Calculated properties

KNaBi2Te4 in #166 by GLLB-SC => calculated difference between the direct and fundamental band gaps (GLLB-SC) 0.28 eV
CaMgTe2 in #166 by GLLB-SC => calculated difference between the direct and fundamental band gaps (GLLB-SC) 0.82 eV
BaPb2TeSe2 in #164 by GLLB-SC => calculated difference between the direct and fundamental band gaps (GLLB-SC) 0.00 eV
BiAl(BO3)2 in #5 by GLLB-SC => calculated difference between the direct and fundamental band gaps (GLLB-SC) 0.55 eV
K2ZrO2(O2) in #2 by GLLB-SC => calculated difference between the direct and fundamental band gaps (GLLB-SC) 0.04 eV